Relaxed structures from a DFT study of the reaction O-H* + O-Al(OH)2* → (O)2Al(OH)* + H2O (condensation; following O-H* + AlMe3 → O-AlMe2* + CH4 and then O-AlMe2* + H2O → O-AlMe(OH)* + CH4 and then O-AlMe(OH)* + H2O → O-Al(OH)2* + CH4; the grafted Al is bonded to one O and one OH of the surface) on amorphous SiO2 with 4.1 OH per nm²

They can include metastable forms, forms that only their symmetry keeps from distorting, and reference structures, such as a clean host or a free molecule. Many lattices were held, and may come from another functional. Learned potentials proposed many of the starting structures, and made any amorphous part.

A slab (1 Al, 2 C, 17 H, 60 O and 29 Si atoms), relaxed in r2SCAN+rVV10 with the first 34 atoms held:
109
Lattice="12.0481 0 0 -0.1842 12.0409 0 0 0 25" pbc="T T F"
H 6.495 8.504 6
H 1.397 2.37 6.221
H 5.891 4.253 6.189
H 11.44 11.547 6.236
O 0.269 11.591 6.618
O 0.771 2.226 6.933
O 8.161 3.645 7.092
H 10.633 4.226 7.212
Si 6.606 3.958 7.436
Si 6.571 8.685 7.449
Si 0.771 0.764 7.654
O 7.192 10.182 7.744
H 2.94 4.14 7.884
Si 9.444 3.98 8.027
O 5.941 2.668 8.148
O 7.549 7.546 8.092
O 5.076 8.57 8.086
O 2.237 0.405 8.21
O 6.488 5.182 8.481
O 9.145 0.083 8.704
O 11.695 0.874 8.784
O 9.067 5.368 8.81
O 3.884 10.753 8.875
O 9.703 2.679 8.951
Si 7.654 6.183 8.968
Si 7.948 10.878 9.001
Si 3.326 0.06 9.347
Si 10.2 1.178 9.301
Si 4.285 9.267 9.312
O 8.806 9.659 9.647
O 2.968 8.441 9.835
O 6.863 11.426 10.101
O 5.329 9.28 10.562
O 2.308 11.819 10.685
Si 3.019 4.293 9.329
O 3.01 5.891 9.455
O 4.471 1.166 9.661
Si 5.369 2.516 9.672
O 4.39 3.751 9.989
O 1.813 3.587 10.156
O 7.321 6.408 10.541
Si 2.852 7.018 10.569
O 6.532 2.625 10.812
O 10.36 1.093 10.902
Si 9.195 9.477 11.217
O 1.408 6.782 11.276
O 10.683 9.989 11.513
O 11.735 3.28 11.552
O 4.134 7.027 11.576
Si 1.304 3.305 11.67
O 9 7.959 11.707
Si 7.108 11.496 11.705
O 9.05 3.185 11.763
Si 10.456 2.364 11.911
Si 4.954 8.404 11.91
O 7.979 0.863 12.022
Si 7.618 2.435 12.011
Si 7.649 7.094 11.959
Si 2.011 0.275 12.144
O 8.174 10.36 12.105
O 1.947 1.909 12.223
O 0.339 11.767 12.378
O 6.403 8.007 12.484
O 1.701 4.565 12.648
Si 1.191 6.114 12.743
O 5.858 11.345 12.722
O 3.963 9.258 12.85
Si 11.431 10.562 12.826
O 7.933 6.095 13.201
O 11.723 6.126 13.35
O 2.765 11.621 13.273
O 10.724 1.83 13.404
O 0.22 9.295 13.386
O 7.163 2.764 13.523
O 1.975 7.166 13.714
O 10.382 11.217 13.9
Si 3.372 10.276 13.962
Si 1.183 8.439 14.379
Si 5.939 11.328 14.376
Si 10.303 0.7 14.473
H 5.409 4.873 14.508
H 8.032 10.567 14.586
Si 8.218 6.621 14.72
O 9.722 7.237 14.741
O 8.736 0.887 14.79
Si 11.194 6.601 14.827
O 6.208 0.78 14.939
Si 7.413 1.869 14.895
O 2.287 9.492 14.891
O 7.138 10.329 14.864
O 4.576 10.689 14.937
H 7.077 8.56 15.113
O 7.138 7.611 15.337
O 0.173 7.716 15.437
C 5.23 4.867 15.59
O 8.253 5.309 15.732
O 11.242 0.977 15.763
H 4.412 4.154 15.759
O 11.002 5.305 15.807
H 11.693 4.642 15.899
H 9.162 5.007 15.942
H 4.851 5.858 15.862
O 7.465 2.778 16.173
H 11.06 0.511 16.581
Al 6.816 4.35 16.619
C 7.043 4.758 18.511
H 6.9 5.824 18.721
H 8.041 4.488 18.878
H 6.326 4.217 19.14

A slab (1 Al, 2 C, 17 H, 60 O and 29 Si atoms), relaxed in r2SCAN+rVV10 with the first 34 atoms held:
109
Lattice="12.0481 0 0 -0.1842 12.0409 0 0 0 25" pbc="T T F"
H 6.495 8.504 6
H 1.397 2.37 6.221
H 5.891 4.253 6.189
H 11.44 11.547 6.236
O 0.269 11.591 6.618
O 0.771 2.226 6.933
O 8.161 3.645 7.092
H 10.633 4.226 7.212
Si 6.606 3.958 7.436
Si 6.571 8.685 7.449
Si 0.771 0.764 7.654
O 7.192 10.182 7.744
H 2.94 4.14 7.884
Si 9.444 3.98 8.027
O 5.941 2.668 8.148
O 7.549 7.546 8.092
O 5.076 8.57 8.086
O 2.237 0.405 8.21
O 6.488 5.182 8.481
O 9.145 0.083 8.704
O 11.695 0.874 8.784
O 9.067 5.368 8.81
O 3.884 10.753 8.875
O 9.703 2.679 8.951
Si 7.654 6.183 8.968
Si 7.948 10.878 9.001
Si 3.326 0.06 9.347
Si 10.2 1.178 9.301
Si 4.285 9.267 9.312
O 8.806 9.659 9.647
O 2.968 8.441 9.835
O 6.863 11.426 10.101
O 5.329 9.28 10.562
O 2.308 11.819 10.685
Si 3.001 4.285 9.331
O 2.983 5.882 9.459
O 4.477 1.165 9.665
Si 5.368 2.522 9.683
O 4.38 3.753 9.987
O 1.8 3.559 10.149
O 7.311 6.447 10.524
Si 2.849 7.016 10.571
O 10.313 1.069 10.904
O 6.502 2.651 10.871
Si 9.222 9.495 11.206
O 1.412 6.795 11.289
O 10.718 9.993 11.462
O 11.728 3.22 11.566
O 4.151 7.012 11.556
Si 1.299 3.282 11.672
O 9.014 7.985 11.713
Si 7.095 11.468 11.708
O 9.038 3.16 11.793
Si 10.442 2.323 11.932
Si 7.655 7.13 11.934
Si 4.949 8.398 11.906
Si 2.02 0.269 12.149
O 7.884 0.858 12.091
Si 7.6 2.437 12.063
O 8.222 10.393 12.099
O 1.971 1.901 12.23
O 0.338 11.781 12.366
O 6.405 8.018 12.489
O 1.689 4.555 12.624
Si 1.163 6.096 12.739
O 5.85 11.214 12.709
O 3.922 9.217 12.839
Si 11.471 10.534 12.785
O 7.962 6.07 13.105
O 11.681 6.135 13.297
O 0.284 9.268 13.29
O 2.758 11.59 13.278
O 10.682 1.766 13.418
O 7.249 2.77 13.639
O 1.95 7.112 13.747
O 10.425 11.132 13.891
Si 3.337 10.229 13.963
Si 1.146 8.402 14.364
Si 5.931 11.21 14.362
Si 10.333 0.605 14.476
H 7.605 4.273 14.648
Si 8.174 6.41 14.683
H 8.022 10.517 14.662
O 8.754 0.733 14.798
O 6.21 0.684 14.87
Si 7.449 1.716 14.946
Si 11.259 6.437 14.86
O 2.25 9.456 14.895
O 7.127 10.226 14.881
O 4.559 10.609 14.934
O 9.7 6.84 14.956
H 7.152 8.398 15.187
O 7.854 4.927 15.342
O 7.151 7.436 15.347
O 0.067 7.745 15.382
O 11.61 5.099 15.675
O 11.271 0.888 15.759
O 7.478 2.542 16.275
H 11.245 0.295 16.512
H 11.203 4.911 16.529
Al 7.681 4.089 17.074
H 5.212 4.772 17.267
H 10.189 3.633 17.469
C 9.442 4.302 17.918
C 6.095 4.84 17.912
H 9.802 5.34 17.872
H 6.228 5.9 18.155
H 5.842 4.332 18.85
H 9.419 4.056 18.985

A slab (1 Al, 2 C, 17 H, 60 O and 29 Si atoms), relaxed in r2SCAN+rVV10 with the first 34 atoms held:
109
Lattice="12.0481 0 0 -0.1842 12.0409 0 0 0 25" pbc="T T F"
H 6.495 8.504 6
H 1.397 2.37 6.221
H 5.891 4.253 6.189
H 11.44 11.547 6.236
O 0.269 11.59 6.618
O 0.771 2.226 6.933
O 8.161 3.645 7.092
H 10.634 4.226 7.212
Si 6.606 3.958 7.436
Si 6.571 8.685 7.449
Si 0.771 0.764 7.654
O 7.192 10.182 7.744
H 2.94 4.14 7.884
Si 9.444 3.98 8.027
O 5.941 2.668 8.148
O 7.549 7.546 8.092
O 5.076 8.57 8.086
O 2.237 0.405 8.21
O 6.488 5.182 8.481
O 9.145 0.083 8.704
O 11.695 0.874 8.784
O 9.067 5.368 8.81
O 3.884 10.753 8.875
O 9.703 2.679 8.951
Si 7.654 6.183 8.968
Si 7.948 10.878 9
Si 3.326 0.06 9.346
Si 10.2 1.178 9.301
Si 4.285 9.267 9.312
O 8.806 9.659 9.647
O 2.968 8.441 9.835
O 6.863 11.426 10.101
O 5.329 9.28 10.562
O 2.308 11.819 10.685
Si 2.999 4.286 9.331
O 2.971 5.882 9.468
O 4.476 1.167 9.666
Si 5.367 2.524 9.683
O 4.379 3.756 9.986
O 1.8 3.554 10.148
O 7.31 6.446 10.523
Si 2.844 7.019 10.579
O 10.317 1.072 10.904
O 6.501 2.656 10.871
Si 9.226 9.493 11.205
O 1.412 6.794 11.309
O 10.727 9.978 11.454
O 11.731 3.226 11.572
O 4.149 7.016 11.561
Si 1.302 3.28 11.672
O 9.013 7.983 11.712
Si 7.101 11.468 11.709
O 9.039 3.165 11.783
Si 10.442 2.327 11.929
Si 7.653 7.131 11.932
Si 4.949 8.401 11.908
Si 2.022 0.266 12.15
O 7.884 0.862 12.086
Si 7.602 2.441 12.058
O 8.232 10.398 12.096
O 1.968 1.898 12.233
O 0.342 11.771 12.36
O 6.406 8.022 12.488
O 1.703 4.547 12.628
O 5.861 11.213 12.716
Si 1.174 6.086 12.758
O 3.924 9.222 12.842
Si 11.48 10.519 12.778
O 7.954 6.071 13.106
O 11.697 6.092 13.337
O 0.292 9.253 13.285
O 2.76 11.594 13.28
O 10.676 1.769 13.416
O 7.262 2.774 13.637
O 1.956 7.105 13.765
O 10.433 11.121 13.876
Si 3.338 10.233 13.967
Si 1.151 8.401 14.374
Si 5.936 11.216 14.369
Si 10.347 0.582 14.465
H 7.606 4.284 14.648
Si 8.164 6.422 14.682
O 8.77 0.728 14.791
H 8.024 10.574 14.785
O 6.223 0.693 14.871
Si 7.469 1.716 14.938
Si 11.251 6.441 14.882
O 9.692 6.852 14.944
O 2.255 9.456 14.898
O 7.127 10.236 14.905
O 4.56 10.619 14.935
H 7.159 8.415 15.195
O 7.834 4.942 15.347
O 7.145 7.451 15.344
O 0.069 7.744 15.39
O 11.296 0.703 15.764
O 11.543 5.12 15.762
H 11.377 1.553 16.202
O 7.527 2.54 16.267
H 11.092 5.017 16.609
Al 7.587 4.095 17.068
H 5.064 4.549 17.1
H 10.08 3.749 17.66
C 5.895 4.717 17.795
C 9.278 4.407 18.023
H 9.613 5.452 17.95
H 5.91 5.789 18.019
H 5.635 4.204 18.727
H 9.191 4.207 19.096

A slab (1 Al, 2 C, 17 H, 60 O and 29 Si atoms), relaxed in r2SCAN+rVV10 with the first 34 atoms held:
109
Lattice="12.0481 0 0 -0.1842 12.0409 0 0 0 25" pbc="T T F"
H 6.495 8.504 6
H 1.397 2.37 6.221
H 5.891 4.253 6.189
H 11.44 11.547 6.236
O 0.269 11.591 6.618
O 0.771 2.226 6.933
O 8.161 3.645 7.092
H 10.633 4.226 7.212
Si 6.606 3.958 7.436
Si 6.571 8.685 7.449
Si 0.771 0.764 7.654
O 7.192 10.182 7.744
H 2.94 4.14 7.884
Si 9.444 3.98 8.027
O 5.941 2.668 8.148
O 7.549 7.546 8.092
O 5.076 8.57 8.086
O 2.237 0.405 8.21
O 6.488 5.182 8.481
O 9.145 0.083 8.704
O 11.695 0.874 8.784
O 9.067 5.368 8.81
O 3.884 10.753 8.875
O 9.703 2.679 8.951
Si 7.654 6.183 8.968
Si 7.948 10.878 9.001
Si 3.326 0.06 9.347
Si 10.2 1.178 9.301
Si 4.285 9.267 9.312
O 8.806 9.659 9.647
O 2.968 8.441 9.835
O 6.863 11.426 10.101
O 5.329 9.28 10.562
O 2.308 11.819 10.685
Si 2.999 4.286 9.332
O 2.971 5.882 9.467
O 4.476 1.167 9.665
Si 5.367 2.524 9.683
O 4.38 3.756 9.985
O 1.801 3.553 10.15
O 7.308 6.446 10.523
Si 2.845 7.019 10.578
O 10.316 1.071 10.904
O 6.502 2.655 10.87
Si 9.227 9.494 11.205
O 1.412 6.795 11.308
O 10.728 9.98 11.457
O 11.731 3.224 11.573
O 4.15 7.015 11.559
Si 1.303 3.279 11.673
O 9.014 7.984 11.71
Si 7.1 11.468 11.709
O 9.039 3.164 11.784
Si 10.442 2.326 11.93
Si 7.654 7.133 11.93
Si 4.949 8.401 11.907
O 7.883 0.861 12.09
Si 7.602 2.441 12.059
O 8.233 10.399 12.096
Si 2.023 0.265 12.15
O 1.969 1.897 12.235
O 0.343 11.771 12.365
O 6.407 8.022 12.488
O 1.702 4.548 12.628
O 5.86 11.209 12.715
Si 1.174 6.087 12.758
O 3.924 9.221 12.842
Si 11.478 10.521 12.783
O 7.959 6.072 13.102
O 11.698 6.094 13.337
O 0.287 9.255 13.292
O 2.763 11.593 13.279
O 10.675 1.769 13.418
O 7.261 2.777 13.636
O 1.956 7.107 13.764
O 10.428 11.125 13.878
Si 3.341 10.232 13.967
Si 1.152 8.402 14.376
Si 5.937 11.214 14.368
Si 10.343 0.586 14.47
H 7.626 4.281 14.639
Si 8.171 6.424 14.677
O 8.767 0.74 14.801
H 8.027 10.571 14.782
O 6.22 0.693 14.866
Si 7.461 1.721 14.941
Si 11.252 6.444 14.882
O 9.696 6.865 14.941
O 2.256 9.457 14.898
O 7.129 10.236 14.904
O 4.563 10.616 14.935
H 7.158 8.409 15.196
O 7.86 4.938 15.337
O 7.146 7.445 15.342
O 0.074 7.743 15.394
O 11.293 0.703 15.768
O 11.539 5.119 15.758
H 11.373 1.551 16.211
O 7.501 2.549 16.269
H 11.101 5.023 16.614
H 5.083 4.673 17.046
Al 7.585 4.108 17.06
H 10.072 3.729 17.661
C 5.909 4.809 17.753
C 9.277 4.393 18.025
H 9.62 5.435 17.956
H 5.974 5.883 17.961
H 5.609 4.325 18.689
H 9.187 4.191 19.097
